{"formula": "As_Ni defect at a site 3.4 Å under the (100) surface of ferromagnetically ordered Ni", "xc": "RPBE on rescaled rev-vdW-DF2 geometries", "remark": "the same calculation in rev-vdW-DF2 missed its lab check on pure metals", "As-for-Ni substitutional energy with μ(As) = E(AsH₃, gas) − (3/2)E(H₂, gas) and μ(Ni) = E(FM bulk Ni) per atom [eV]": -0.78, "segregation energy ΔE_seg referenced to a like site 5.2 Å beneath the surface (negative values favour this site) [eV]": 0.02}
{"formula": "amorphous oxide of In and Zn in the atomic ratio 2:1", "case": "O atom (bonded to 4 In at 2.08 to 2.29 Å), quenched sample no. 3, free of defects", "xc": "r2SCAN", "remark": "such values missed their lab check; a learned potential made the glass", "¹⁷O QCC (C_Q) [MHz]": 2.63, "quadrupole asymmetry parameter η": 0.43}
{"formula": "aqueous Si(OH)₃-Ge(GeH₃)₃ + HF reaction (Si–Ge cleavage, SiGe cluster model)", "case": "plus 3 explicit H2O, etchant conc. 1 M, proceeding associatively", "xc": "r2SCAN-D4/SMD//B3LYP-D4", "remark": "this method missed its lab check; the change with temperature is unreliable; ωB97M-V's barriers for Ge and SiGe are far above those from measured etch rates", "per-bond log10 TST rate (rate in s⁻¹) for 1 M etchant at T = 80 °C": 4.9}
{"formula": "elementary step cyclo[CH(SiCl₃)CHCHCHCH]* → cyclo[CH(SiCl₂)CHCHCHCH]* + Cl* on tetragonal MoSi₂(110) with mixed Mo/Si termination", "xc": "optB88-vdW//rev-vdW-DF2", "remark": "the same calculation in rev-vdW-DF2 missed its lab check; the barrier may be far too high, as the path may not begin at the reactant's lowest pose; DFT didn't follow the whole path; the saddle is mainly another motion than the bond's breaking", "transition-state energy relative to the adsorbed reactant [eV]": 0.49, "transition-state energy referenced to the vapour-phase reactant [eV]": -1.28}
{"formula": "hexagonal AlCTi₂", "sg": "P6₃/mmc, No. 194", "case": "Ga_Ti", "xc": "RPBE on r2SCAN geometries", "remark": "not checked against measurements", "solution energy of Ga relative to bulk Ga and bulk Ti [eV]": 2.93}
{"formula": "an N vacancy with added H and F near the interface of Si3N4 on the polar faces of GaN", "case": "1.2 Å into the amorphous Si3N4 from interface 1, the Ga face, (0001), of GaN against Si3N4", "xc": "TASK", "remark": "one site in one model; one charge is only metastable; the same calculation in HSE06 missed its lab check", "ε(+1/0) − E_VBM, GaN [eV]": 4.45, "ε(+1/-1) − E_VBM, GaN [eV]": 3.32}
{"formula": "alpha-quartz O₂Si", "sg": "P3₂21, No. 154", "case": "Hf_Si–N_O pair, charge +2, spin 1/2, about C1 symmetry, nucleus: O with 1 Si at 1.63 Å and 1 Hf at 1.91 Å, 2.74 Å from the atom with the most spin", "xc": "r2SCAN on HSE06 geometries", "¹⁷O quadrupole coupling constant [MHz]": -2.85, "net spin within the atom's Voronoi cell [electrons]": 0.024}
{"formula": "the gas-phase ligand exchange BBr3 + SiH2Cl2 → BHBr2 + SiHBrCl2", "xc": "ωB97X-D3(BJ)", "r_B–H (new bond in product 1) [Å]": 1.19, "MBO of the newly formed B–H bond in product 1": 0.99, "Hirshfeld partial charge on the B atom of the first product [e]": 0.12, "length of the new silicon–bromine bond in the second reaction product [Å]": 2.19, "MBO(Si–Br) for the new bond in the second product": 1.21, "q(Si) (Hirshfeld, second product) [e]": 0.33}
{"formula": "an extra Co atom in densified amorphous SiO2", "case": "Fermi level at mid-gap", "xc": "r2SCAN+rVV10 on r2SCAN geometries", "remark": "not checked against measurements; the glass is a bond-switching model", "lowest-energy charge state [e]": 1}
{"formula": "gaseous Co(iPr-amd)2", "case": "name: bis(N,N'-diisopropylacetamidinato)cobalt", "xc": "ωB97M-V//ωB97X-D3(BJ)", "remark": "not checked against measurements", "adiabatic ionization energy (AIE) [eV]": 6.62}
{"formula": "cyclo[CCH₂CH₂CHCCHCH₂CH]* + * → cyclo[CCHCH₂CHCCHCH₂CH]* + H* over Pt(111)", "xc": "rev-vdW-DF2", "remark": "this method missed its lab check", "transition-state energy relative to the adsorbed reactant [eV]": 0.78}
{"formula": "gas-phase dissociative ionization e⁻ + HfCl₃(hmds) → HfCl₃⁺ + hmds + 2 e⁻", "case": "hmds: bis(trimethylsilyl)amido", "xc": "B2GP-PLYP-D3(BJ)//ωB97X-D3(BJ)", "remark": "not checked against measurements", "reaction threshold energy from thermochemistry at 0 K [eV]": 13.06}
{"formula": "InN", "case": "Oᵢ, q = +1, 1 unpaired spin", "xc": "HSE06", "remark": "from a small supercell, whose images affect the defect strongly; rough, as an atom is too loosely held to be harmonic", "O–N stretching force constant for the nearest N atom [eV/Å²]": 37.2, "radial force constant kr between O and each of its 2 nearest In neighbours [eV/Å²]": 4.9}
{"formula": "cubic TeZn", "sg": "F4̄3m, No. 216", "case": "Cl on Te's site at the Zn core of the 30° Shockley partial, Burgers vector 1/6⟨112⟩, line along ⟨110⟩, glide plane (111), core structure: glide set, unreconstructed, one defect per 17.3 Å of line", "xc": "r2SCAN", "remark": "this method missed its lab check in Si; includes the potential of a charged line, which depends on the cell", "defect–dislocation binding energy at EF = EV + 0.44 eV, positive for attraction [eV]": -0.09, "defect–dislocation binding energy at EF = EV + 1.04 eV, positive for attraction [eV]": 0.75}
{"formula": "Nb_4 cluster on 1L-WS₂", "case": "lowest-energy structure found, unreacted with the surface", "xc": "rev-vdW-DF2", "remark": "the same calculation in r2SCAN+rVV10 missed its lab check; the program warned about an electronic state", "mean adsorption energy per atom relative to free atoms (positive = exothermic) [eV]": 4.69}
{"formula": "AlN", "case": "Ge_Al–Nᵢ pair, charge -1, spin 1/2, about Cs symmetry, nucleus: Ge with 4 N at 1.79 to 2.03 Å, part of the defect and with the most spin", "xc": "r2SCAN on HSE06 geometries", "remark": "this charge is never the stable one; the isotropic part lacks core polarization", "isotropic component of the germanium-73 hyperfine tensor [MHz]": -393, "⁷³Ge axial hyperfine parameter b (defined by A∥ = a + 2b) [MHz]": -13.9}
{"formula": "CO adsorbed on the Si-terminated HfSi(210) surface (b < c < a)", "xc": "optB88-vdW//rev-vdW-DF2", "remark": "the same calculation in rev-vdW-DF2 missed its lab check on binding energies", "harmonic Gibbs free energy of adsorption at 10 Pa and 200 °C [eV]": -0.19, "harmonic Gibbs free energy of adsorption at 10 Pa and 300 °C [eV]": 0.05, "harmonic Gibbs free energy of adsorption at 10 Pa and 400 °C [eV]": 0.30}
{"formula": "amorphous oxide of In and Zn in the atomic ratio 1:2", "case": "O atom (bonded to 2 In and 2 Zn; 3.02 Å from the defect) at an O vacancy (charge +2; the missing O was bonded to 3 In and 1 Zn; nearest metals In at 2.2 Å, Zn at 2.2 Å, In at 2.5 Å, In at 2.5 Å and Zn at 3.2 Å)", "xc": "HSE06 on r2SCAN geometries", "remark": "such values missed their lab check; a learned potential made the glass; includes a lasting rearrangement of the glass", "¹⁷O QCC (C_Q) [MHz]": -4.24}
{"formula": "amorphous In-Zn oxide (In:Zn = 5:1)", "case": "In atom (bonded to 6 O; 3.67 Å from the defect) at an O vacancy (charge +2; the missing O was bonded to 1 In and 2 Zn; nearest metals Zn at 2.0 Å, Zn at 2.1 Å, In at 2.3 Å, Zn at 3.2 Å and In at 3.6 Å)", "xc": "r2SCAN", "remark": "such values missed their lab check, which had only other elements; a learned potential made the glass", "¹¹⁵In NQCC (C_Q) [MHz]": 215, "quadrupole asymmetry parameter η": 0.47}
{"formula": "polar orthorhombic (Pca21) ZrO2 with La on 6.25% of the cation sites and compensating vacancies on 1.56% of the O sites", "case": "clamped to the polar phase's (111) plane at -2% biaxial strain, in its own lowest orientation, one quasi-random Zr30La2O63 cell", "xc": "PBEsol", "remark": "not checked against measurements", "minimum pseudocubic lattice parameter [Å]": 5.065, "length of the middle pseudocubic axis [Å]": 5.099, "longest pseudocubic lattice parameter [Å]": 5.239}
{"formula": "amorphous In2O3", "case": "O atom (bonded to 3 In; 3.13 Å from the defect) at an O vacancy holding one H (charge -1; as H on metal; the missing O was bonded to 3 In; nearest metals In at 1.7 Å, In at 1.9 Å, In at 2.2 Å, In at 3.3 Å and In at 3.7 Å)", "xc": "r2SCAN", "remark": "such values missed their lab check; a learned potential made the glass; the structure isn't a minimum in HSE06; it may ionize in a larger cell; metals trap two of the electrons, and in HSE06 such forms are almost never as stable as charge +1", "¹⁷O QCC (C_Q) [MHz]": 4.85, "quadrupole asymmetry parameter η": 0.33}
{"formula": "wurtzite ZnS with Ca on 25% of the cation sites", "case": "stress-free, one quasi-random Zn36Ca12S48 cell", "xc": "HSE06", "remark": "not checked against measurements", "unit-cell dimension a [Å]": 4.015, "lattice constant c [Å]": 6.357}
{"formula": "elementary step Ni(PF₃)₄* → Ni(PF₃)₃* + PF₃* on NiAl(110) (Al/Ni termination) precovered with 1.8 CH₃CH(CH₂)CH₃ per nm²", "case": "slab area 1.64 × 10⁻¹⁴ cm² per cell", "xc": "rev-vdW-DF2", "remark": "this method missed its lab check on clean surfaces' barriers; only an estimate, as no saddle converged", "transition-state energy relative to the adsorbed reactant [eV]": 1.45, "transition-state energy referenced to the vapour-phase reactant [eV]": 0.82, "ETS(covered) − ETS(clean), both relative to the gas phase [eV]": -0.03}
{"formula": "gaseous AuMe(PF3)", "case": "name: methyl(trifluorophosphine)gold", "xc": "binary-encounter-Bethe (BEB) theory on G0W0 levels//ωB97X-D3(BJ)", "remark": "not checked against measurements", "total EI cross section (10 eV) [Å²]": 0.0914, "total EI cross section (12 eV) [Å²]": 0.593, "total EI cross section (15 eV) [Å²]": 2.17, "total EI cross section (20 eV) [Å²]": 5.03, "total EI cross section (30 eV) [Å²]": 9.79, "total EI cross section (50 eV) [Å²]": 14.0}